{"formula": "B1 MgO", "case": "Na replacing Mg adjacent to a H interstitial, charge -1, spin 1/2, about C3v symmetry, nucleus: Mg with 1 H at 1.86 Å and 6 O at 2.09 to 2.19 Å, 1.86 Å from the atom with the most spin, mean of 3 alike", "xc": "DD-PBE0 on HSE06 geometries", "remark": "this charge is never the stable one", "net spin on the atom (in its Voronoi cell) [electrons]": -0.001}
{"formula": "β-Si₃N₄(0001) (NH₂: 6.0/nm², NH: 6.0/nm²)", "case": "reaction Si-N-H* + WF6 → Si-N-WF5* + HF (next cycle's ligand exchange; following N-H* + SiCl4 → N-SiCl3* + HCl and then N-SiCl3* + NH3 → N-SiCl2(NH2)* + HCl and then N-SiCl2(NH2)* + NH3 → N-SiCl(NH2)2* + HCl and then N-SiCl(NH2)2* + NH3 → N-Si(NH2)3* + HCl; the grafted Si is bonded to one NH of the surface), calculated in a cell of 1.50 square nanometers", "xc": "HSE06-D3(BJ)//r²SCAN+rVV10", "remark": "r2SCAN+rVV10 missed its lab check on barriers", "activation barrier (from the adsorbed state) [eV]": 1.13, "transition-state energy (relative to the separated reactants) [eV]": 0.08, "reverse barrier (from the adsorbed products) [eV]": 0.62, "overall barrier (largest rise from any state to a later one, desorption included) [eV]": 1.13}
{"formula": "bromine transfer from SiBr₂Cl* to the Sc/Si-terminated ScSi(010) surface (c < a < b axis convention) to give SiBrCl* and Br*", "xc": "harmonic transition-state theory on rev-vdW-DF2", "remark": "this method missed its lab check on barriers; the saddle has no imaginary mode on a rigid slab; the barrier may be too low, as DFT didn't follow the whole path", "log10 of the forward rate constant in s⁻¹ (200 °C)": 12.2, "log10 of the forward rate constant in s⁻¹ (300 °C)": 12.2, "log10 of the forward rate constant in s⁻¹ (400 °C)": 12.3, "log10 of the backward rate constant in s⁻¹ (300 °C, per site at unit coverages)": 0.8}
{"formula": "wurtzite GaN", "sg": "P63mc", "case": "Al on Ga's site next to Zn on Ga's site, charge 0, spin 1/2, about C1 symmetry, nucleus: Zn with 4 N at 1.98 to 2.24 Å, part of the defect, 2.24 Å from the atom with the most spin", "xc": "HSE06", "remark": "the isotropic part lacks core polarization", "principal ⁶⁷Zn hyperfine value (smallest in size) [MHz]": -36.2, "principal ⁶⁷Zn hyperfine value (middle in size) [MHz]": -57.7, "principal ⁶⁷Zn hyperfine value (largest in size) [MHz]": -58.0}
{"formula": "amorphous Ga-Zn oxide (Ga:Zn = 2:1)", "case": "O atom (bonded to 2 Ga and 1 Zn at 1.84 to 1.97 Å), defect-free, quenched sample 8", "xc": "HSE06 on r²SCAN geometries", "remark": "such values missed their lab check; a learned potential made the glass", "quadrupole coupling C_Q of ¹⁷O [MHz]": 5.34}
{"formula": "gas-phase ligand-exchange reaction Ni(CH₂CHCH₂)₂ + Ga(CH₃)₃ → Ni(CH₂CHCH₂)(CH₃) + Ga(CH₂CHCH₂)(CH₃)₂", "xc": "ωB97X-D3(BJ)", "Ni-C distance (reacting bond in the first reactant) [Å]": 1.97, "Ni-C Mayer bond order (reacting bond in the first reactant)": 1.75, "Hirshfeld charge on the Ni in the first reactant [e]": 0.10, "Ga-C distance (reacting bond in the second reactant) [Å]": 1.97, "Ga-C Mayer bond order (reacting bond in the second reactant)": 1.03, "Hirshfeld charge on the Ga in the second reactant [e]": 0.52}
{"formula": "gaseous SnMe3(NSi2H6)", "case": "name: (disilylamido)trimethyltin", "xc": "G0W0@ωB97X-D3(BJ)//ωB97X-D3(BJ)", "remark": "not checked against measurements", "binding energy of occupied level 8 (counted from the highest, with levels of like energy grouped) [eV]": 13.0, "binding energy of occupied level 9 (counted from the highest, with levels of like energy grouped) [eV]": 13.2, "binding energy of occupied level 10 (counted from the highest, with levels of like energy grouped) [eV]": 14.1, "binding energy of occupied level 11 (counted from the highest, with levels of like energy grouped) [eV]": 14.5, "binding energy of occupied level 12 (counted from the highest, with levels of like energy grouped) [eV]": 15.5, "binding energy of occupied level 13 (counted from the highest, with levels of like energy grouped) [eV]": 17.0}
{"formula": "amorphous gallium zinc oxide with an atomic Ga:Zn ratio of 1:5", "case": "Ga atom (with a share of the trapped electrons; neighbours O at 1.91, 1.93 and 1.94 Å; nearest metal Zn at 2.54 Å; 1.44 Å from the defect) at an O vacancy with one H 2.1 Å away (charge -1; as H on metal; the missing O was bonded to 1 Ga and 2 Zn; the metals nearest to the vacant site are Ga at 1.4 Å, Zn at 1.7 Å, Zn at 1.7 Å, Zn at 2.9 Å and Ga at 3.2 Å)", "xc": "r2SCAN", "remark": "such values missed their lab check; a learned potential made the glass; metals trap two of the electrons, and in HSE06 such forms are almost never as stable as charge +1", "quadrupole coupling C_Q of ⁷¹Ga [MHz]": -21.1, "field-gradient asymmetry η": 0.34}
{"formula": "diffusion of the Ti self-interstitial along the (011) twin boundary in C54 TiSi2", "case": "with a the shortest axis and c the longest", "xc": "PBEsol", "remark": "not checked against measurements", "segregation energy from the same defect in bulk TiSi2 (negative if bound) [eV]": -1.64}
{"formula": "C", "sg": "Fd-3m", "case": "Ba on C's site, charge +2, 2 unpaired electrons, no free-carrier scattering, 1e20 defects/cm³", "xc": "HSE06 (partly with r²SCAN force constants) + T-matrix and Boltzmann transport", "remark": "the same calculation in r2SCAN missed its lab check on dopants that give free carriers; leaves out scattering by the defect's spin or reorientation; from a small supercell, whose images affect the defect strongly", "reduction of the lattice thermal conductivity at 300 K [%]": 84, "added thermal resistivity at 300 K [m K/kW]": 2.1}
{"formula": "a shorted capacitor of polar (Pca21) Hf0.5Zr0.5O2 (001) between Ta-ended TaN(111) electrodes", "case": "8 cation planes thick, ordered alloy, rock-salt TaN strained to fit the film, abrupt single-domain model, polarization counted from cubic fluorite, with 1/2 F added for each outermost cation at its top interface, polarized away from the top interface", "xc": "TASK on r²SCAN+rVV10 geometries", "remark": "not checked against measurements; an electrode reconstructed; an electrode reconstructed in the reference capacitor", "shift of the top interface's electron barrier from the stoichiometric interface's [eV]": 0.38}
{"formula": "HfO2/SiO2 on Si0.5Ge0.5(001) strained to Si", "case": "Si atom (bonded to 1 O at 1.64 Å, 1 Si at 2.33 Å and 1 Ge at 2.38 Å; 0.0 Å from the defect's centre; 0.4 Å into the Si0.5Ge0.5 from the Si0.5Ge0.5/SiO2 interface at the channel's lower face) at a Si dangling bond (backed by one Ge, one O and one Si) (charge 0; spin moment 1 μB; 0.4 Å into the Si0.5Ge0.5 from the Si0.5Ge0.5/SiO2 interface at the channel's lower face) in a stack", "xc": "HSE06", "remark": "one small model of the interface; the alloy is an ordered stand-in", "intrinsic-atomic-orbital (IAO) charge of Si (ground state) [e]": 0.55}
{"formula": "Si(110), with one H on each top Si atom", "case": "etch step (*Si)(*SiH)2Si(NH2) + HF(g) → (*Si)(*SiH)SiF(NH2) + *SiH2 (HF breaking the Si-Si chain bond), 1.25 nm² cell", "xc": "HSE06-D3(BJ)//r²SCAN+rVV10 with a ωB97M-V cluster correction", "remark": "not checked against measurements", "adsorption energy before reaction (negative if bound) [eV]": -0.47, "reaction energy (from the separated reactants to the product) [eV]": -0.19}
{"formula": "W(110) surface carrying 10.6 adsorbed sulfur atoms per nm², with no termination before adsorption", "case": "reaction 1/2 S2(g) → S(surface), simulation cell with a 0.85 nm² cross-section parallel to the surface", "xc": "r²SCAN+rVV10", "remark": "this method missed its lab check", "mean reaction energy (from zero up to this coverage) [eV]": -3.34, "mean reaction energy (from 7.1 per nm² up to this coverage) [eV]": -2.22}
{"formula": "bare (111)-oriented nickel surface", "case": "ordered monolayer of the phosphonic acid C18H39O3P (R-PO(OH)2 → RPO3H* + ½ H2, R = octadecyl)", "xc": "rev-vdW-DF2", "remark": "not checked against measurements; a small difference, which magnifies errors", "reaction energy per added molecule (on going from 3.21 to 3.85 per nm², negative if favourable) [eV]": -2.4, "reaction energy per added molecule (on going from 3.85 to 4.81 per nm², negative if favourable) [eV]": -3.0}
{"formula": "Rh(111) with no preadsorbed species", "case": "band of the C-C stretch of CH bonded to two C and Co (the lower in wavenumber of 2 such; one mode per cell) at the reacting site after the step CoCp(CO)2 → Co(C5H5)(CO)* + CO*, cell covering 1.0 square nanometres", "xc": "PBEsol", "remark": "not checked against measurements; the product may have lower forms", "infrared intensity (per cell, field normal to the surface) [km/mol]": 0.6}
{"formula": "AlCl3(ads) → AlCl2(ads) + Cl(ads) on Al3Ta(110) (Al termination, Br precoverage 7.2 nm⁻²)", "case": "simulation cell of 1.4 nm² in the surface plane", "xc": "harmonic transition-state theory on RPBE//rev-vdW-DF2", "remark": "the layer has a lower arrangement that the search missed; the surface itself rearranges; may include a further rebuilding of the surface; any barrier to entering the layer is left out; may be too fast, as any rise to the separated fragments isn't counted", "log10 of the reaction probability per collision from the gas (300 °C, if the layer doesn't block it)": -12.6}
{"formula": "amorphous 1:3:6 indium-gallium-zinc oxide", "case": "O atom (bonded to 1 In and 3 Zn; 2.63 Å from the defect) at an O vacancy holding two H (charge 0; as two H on metals; the missing O was bonded to 3 In and 1 Zn; nearest metals Zn at 2.3 Å, In at 2.3 Å, In at 2.4 Å, In at 2.5 Å and In at 3.0 Å)", "xc": "LAK on r²SCAN geometries", "remark": "such values missed their lab check; a learned potential made the glass", "quadrupole coupling C_Q of ¹⁷O [MHz]": -2.53}
{"formula": "H atom transfer from adsorbed CH₃CCH₃ to the Al-terminated Ni₂Al₃(10-11) surface, leaving CH₃CCH₂*", "xc": "r²SCAN+rVV10//rev-vdW-DF2", "remark": "not checked against measurements", "reaction energy (each species adsorbed separately) [eV]": -0.04}
{"formula": "rhombohedral BaTiO₃", "case": "Ir replacing Ti, using elemental reference phases for the atomic chemical potentials", "xc": "HSE06", "remark": "a hybrid suits this metal reservoir poorly; not checked against measurements", "formation energy with Fermi level in mid gap [eV]": 7.88, "most stable charge with Fermi level in mid gap [e]": -1, "formation energy with Fermi level at valence band top (charge +4) [eV]": 3.80, "formation energy with Fermi level at valence band top (charge +3) [eV]": 3.96, "formation energy with Fermi level at valence band top (charge +2) [eV]": 4.53, "formation energy with Fermi level at valence band top (charge +1) [eV]": 6.11}
{"formula": "diffusion of subsurface N toward the Mo(111) surface", "case": "subsurface (up to 2.15 Å deep) → surface, most stable site of each, for the weakest-bound N at 5.8 atoms/nm² (3/cell), others still adsorbed", "xc": "r²SCAN+rVV10 + harmonic transition-state theory on rescaled rev-vdW-DF2 geometries and vibrations", "remark": "not checked against measurements", "log10 of the rate constant in s⁻¹ (200 °C)": -3.1, "log10 of the rate constant in s⁻¹ (300 °C)": -0.3, "log10 of the rate constant in s⁻¹ (400 °C)": 1.7}
{"formula": "CCHCC(O)CH2CH2CC adsorbed on Ir(100)", "xc": "RPBE//rev-vdW-DF2", "remark": "the same calculation in rev-vdW-DF2 missed its lab check", "formation energy (against CH4(g), H2O(g) and H2(g)) [eV]": 10.52}
{"formula": "2-atom Ir cluster on hydroxylated α-Al₂O₃(0001), with 15.3 bridging OH per nm²", "case": "best structure from the search, no reaction with the substrate", "xc": "HSE06+D3(BJ)//r²SCAN+rVV10", "remark": "the same calculation in r2SCAN+rVV10 missed its lab check; the intact adatom is only metastable", "binding energy per atom against isolated adatoms (positive if bound) [eV]": 1.39, "energy to detach one atom as an isolated adatom [eV]": 2.78}
{"formula": "WCl₅-adsorbed hydroxylated m-HfO₂ (001) surface, 7.6 bridging OH groups/nm²", "case": "non-dissociative adsorption, θ = 0.95 nm⁻²", "xc": "HSE06-D3//r²SCAN+rVV10", "remark": "not checked against measurements; a bond of the surface opens", "adsorption energy (negative if bound) [eV]": -3.04}
{"formula": "amorphous 2:1:3 indium-gallium-zinc oxide", "case": "O atom (bonded to 1 In and 3 Zn at 1.93 to 2.19 Å), defect-free quenched configuration #7", "xc": "HSE06 on r²SCAN geometries", "remark": "such values missed their lab check; a learned potential made the glass", "quadrupole coupling C_Q of ¹⁷O [MHz]": -1.99}
{"formula": "bare Re(0001)", "case": "reaction ZnEt2 → ZnEt* + Et* (dissociative adsorption), 1.05 nm² cell", "xc": "r²SCAN+rVV10", "remark": "this method missed its lab check on barriers; no saddle was found", "activation barrier (from the start of the path) [eV]": 0.00}
{"formula": "amorphous 10:1:1 indium-gallium-zinc oxide", "case": "O atom (neighbours In at 2.05 Å (which has 5 O), In at 2.11 Å (5 O), In at 2.12 Å (6 O)), pristine, quenched model 7, 1 eV broadening, energies calibrated against the measured ZnO peak", "xc": "r²SCAN with half a core hole", "remark": "such values missed their lab check; a learned potential made the glass", "onset of the O K-edge absorption (where the cross-section reaches 0.25 Mb) [eV]": 530.64, "centroid of the O K-edge absorption (over 528 to 548 eV) [eV]": 538.35, "peak energy of the O K-edge absorption (1st of 3 peaks) [eV]": 534.0, "peak energy of the O K-edge absorption (2nd of 3 peaks) [eV]": 539.8, "peak energy of the O K-edge absorption (3rd of 3 peaks) [eV]": 543.1}
{"formula": "SiMe3(NHSiMe3) adsorbed on fluorinated bixbyite Y2O3(111), with 3.1 bridging F per nm²", "case": "coverage 0.52 per nm², intact", "xc": "r²SCAN+rVV10", "shortest bond from adsorbate N to surface Y [Å]": 2.99, "shortest bond from adsorbate C to surface Y [Å]": 2.86, "shortest bond from adsorbate H to surface Y [Å]": 2.45, "largest change in Si-N bond length on adsorption [Å]": 0.048, "largest change in N-H bond length on adsorption [Å]": 0.015}
{"formula": "amorphous Al2O3 on amorphous InGa3Zn2O8", "case": "O atom (bonded to 3 Al at 1.77 to 1.84 Å; 3.1 Å from the defect's centre; 3.4 Å into the amorphous Al2O3 from the interface) at an O vacancy (charge 0; 1.2 Å into the amorphous Al2O3 from the interface) in a stack", "xc": "r²SCAN ΔSCF on HSE06 geometries", "remark": "atoms' shifts narrowly missed their lab check; one small model of the interface; includes a wider rearrangement of the stack; atoms move off their sites", "core-level O 1s binding-energy shift (relative to the same atom without the defect) [eV]": 0.38}
{"formula": "acetylacetone (enol) adsorbed on hydroxylated monoclinic ZrO2(-111), with 2.3 terminal OH, 2.3 bridging OH and 2.3 H2O per nm²", "case": "non-dissociative adsorption, θ = 0.75 nm⁻²", "xc": "ωB97M-V//r²SCAN+rVV10", "remark": "not checked against measurements; at best metastable, as a reacted form is lower in r2SCAN+rVV10", "adsorption energy (negative if bound) [eV]": -1.32}
{"formula": "CdTe", "sg": "F-43m, #216", "case": "interstitial Na at the Cd core of the Frank partial of interstitial type, Burgers vector b = 1/3⟨111⟩, dislocation line ∥ ⟨110⟩, stacking fault plane (111), most stable core found, defect spacing along the line 18.5 Å", "xc": "r2SCAN", "remark": "this method missed its lab check in Si; the core shifts or is rebuilt, so it depends on the defects' spacing; includes the potential of a charged line, which depends on the cell", "binding energy to the dislocation (positive if they attract, Fermi level 0.67 eV above the valence band) [eV]": 0.52, "binding energy to the dislocation (positive if they attract, Fermi level 1.15 eV above the valence band) [eV]": 0.52}
{"formula": "amorphous In-Ga oxide (In:Ga = 1:5)", "case": "O atom (bonded to 3 Ga; 2.39 Å from the defect) at an O vacancy holding one H (charge +1; as H on metal; the missing O was bonded to 4 Ga; nearest metals Ga at 1.9 Å, Ga at 2.1 Å, Ga at 2.5 Å, Ga at 2.7 Å and Ga at 3.0 Å)", "xc": "r2SCAN", "remark": "not checked against measurements; a learned potential made the glass; the structure isn't a minimum in HSE06; includes a lasting rearrangement of the glass; without the cell's charged background, about 0.2 eV higher per unit of positive charge; with the core hole its sign may differ", "initial-state O 1s binding-energy shift (relative to its element's mean in the defect-free film) [eV]": 0.29, "initial-state O 1s binding-energy shift (relative to the same atom without the defect) [eV]": 0.16}